Crystal, Space group, Functional, Average volume per atom [A^3/atom]
monoclinic ordered PbGe0.5Si0.5O4, C2/m, vdW-DF-C09, 11.5